Al(CH3CH(CH2)CH3)3 adsorbed on Al-terminated RuAl(100) precovered with 6.2 CO per nm², surface cell area 1.61 nm² by r²SCAN+rVV10//rev-vdW-DF2 (remark: the same calculation in rev-vdW-DF2 missed its lab check on clean surfaces; the layer rearranges into a higher form than its reference, and a lower one may exist; an adsorbed state may be short-lived) → E_ads (negative if bound) -1.82 eV
SiF4 adsorbed on Si-terminated tetragonal WSi2(112) precovered with 9.6 F per nm², 1.24 nm² cell by r²SCAN+rVV10//rev-vdW-DF2 (remark: the same calculation in rev-vdW-DF2 missed its lab check on clean surfaces; the surface itself rearranges; may include a further rebuilding of the surface) → E_ads (negative if bound) -0.38 eV, change in E_ads with respect to the pristine surface (positive = less strongly bound) -0.11 eV
I on NbSi₂(101̄2), Si-terminated and precovered with 5.2 I adatoms/nm², surface cell area 1.53 nm² by RPBE//rev-vdW-DF2 (remark: the same calculation in rev-vdW-DF2 missed its lab check on clean surfaces) → E_ads (negative if bound) -1.93 eV, change in E_ads with respect to the pristine surface (positive = less strongly bound) 0.33 eV
MoO₂Cl₂ on H-terminated Ge(111), all top-layer Ge dangling bonds capped by H, adsorbed without dissociation, 0.80/nm² by rev-vdW-DF2//r²SCAN+rVV10 (remark: not checked against measurements) → adsorption energy E_ads (negative = exothermic) -0.29 eV
Si₂Cl₆ adsorbed on fluorinated rutile TiO₂(110) with 5.2 terminal and 5.2 bridging F per nm², adsorbed without dissociation, 0.87/nm² by RPBE-D3//r²SCAN+rVV10 (remark: not checked against measurements; depends on the slab's thickness; the surface is metastable, as it has a lower form; at best metastable, as a reacted form is lower in r2SCAN+rVV10) → adsorption energy E_ads (negative = exothermic) -0.44 eV
clean GaP(110) with adsorbed CH₄, adsorbed without dissociation, 0.80/nm² by HSE06-D3//r²SCAN+rVV10 (remark: the same calculation in r2SCAN+rVV10 missed its lab check) → adsorption energy E_ads (negative = exothermic) -0.23 eV
SiH₂I₂ adsorbate on a NiSi(111) slab with Ni/Si termination and 1.9 preadsorbed C5H5 per nm², surface cell area 1.54 nm² by RPBE//rev-vdW-DF2 (remark: the same calculation in rev-vdW-DF2 missed its lab check on clean surfaces; an adsorbed state may be short-lived) → E_ads (negative if bound) 0.18 eV
Si₃H₈ on Si-terminated CoSi₂(111) with a preadsorbed CO density of 3.6 × 10¹⁴ cm⁻², surface cell area 1.12 nm² by r²SCAN+rVV10//rev-vdW-DF2 (remark: the same calculation in rev-vdW-DF2 missed its lab check on clean surfaces) → E_ads (negative if bound) -0.47 eV, change in E_ads with respect to the pristine surface (positive = less strongly bound) 0.03 eV
Hacac (enol) on bare InAs(110), adsorbed without dissociation, 0.64/nm² by HSE06-D3//r²SCAN+rVV10 (remark: the same calculation in r2SCAN+rVV10 missed its lab check) → adsorption energy E_ads (negative = exothermic) -1.10 eV
H₂O adsorbate on the Ru(0001) slab with a pre-existing adlayer of 1.9 Cp rings/nm², surface cell area 1.59 nm² by RPBE//rev-vdW-DF2 (remark: the same calculation in rev-vdW-DF2 missed its lab check on clean surfaces) → E_ads (negative if bound) 0.02 eV
Al(iPr-amd)(CH3)2 adsorbed on Al/Cu-terminated η2-CuAl(001) (axes b < c < a), iPr-amd: N,N'-diisopropylacetamidinate by r²SCAN+rVV10//rev-vdW-DF2 (remark: the same calculation in rev-vdW-DF2 missed its lab check) → E_ads (negative if bound) -1.31 eV, formation energy referenced to solid Al and gas-phase CH₄, NH₃ and H₂ 6.34 eV
CH₃ adsorbed on Rh(111) with an O precoverage of 11.9 nm⁻², surface cell area 1.01 nm² by optB88-vdW//rev-vdW-DF2 (remark: the same calculation in rev-vdW-DF2 missed its lab check on clean surfaces) → E_ads (negative if bound) -1.88 eV, change in E_ads with respect to the pristine surface (positive = less strongly bound) 0.11 eV
Si(100)-(2×1) with one Cl on each dimer atom and adsorbed TaF₅, adsorbed without dissociation, 0.85/nm² by HSE06-D3//r²SCAN+rVV10 (remark: not checked against measurements; counts from the monomer, though the vapour can be largely dimers; at best metastable, as a reacted form is lower in r2SCAN+rVV10) → adsorption energy E_ads (negative = exothermic) -0.30 eV
Ni(Me-amd)2 adsorbed on Al/Ni-terminated NiAl(110) precovered with 7.3 CH3 per nm², 1.64 nm² cell, Me-amd: N,N'-dimethylacetamidinate by RPBE//rev-vdW-DF2 (remark: the same calculation in rev-vdW-DF2 missed its lab check on clean surfaces; the surface itself rearranges; a bond is so stretched that an adsorbate may be little more than its pieces; the layer rearranges into a higher form than its reference, and a lower one may exist) → E_ads (negative if bound) 2.57 eV, change in E_ads with respect to the pristine surface (positive = less strongly bound) 3.54 eV
PtCl₂(CO)₂* on Si-terminated PtSi(011) (b < a < c) at a preadsorbed I coverage of 5.7 nm⁻², surface cell area 1.58 nm² by RPBE//rev-vdW-DF2 (remark: the same calculation in rev-vdW-DF2 missed its lab check on clean surfaces; the surface itself rearranges; it may split as it lands) → E_ads (negative if bound) 0.20 eV
SiCl4 adsorbed on Si-terminated MnP-type RhSi(011) (axes b < a < c) precovered with 3.8 PF3 per nm², surface cell area 1.58 nm² by RPBE//rev-vdW-DF2 (remark: the same calculation in rev-vdW-DF2 missed its lab check on clean surfaces) → E_ads (negative if bound) 0.30 eV, change in E_ads with respect to the pristine surface (positive = less strongly bound) 0.02 eV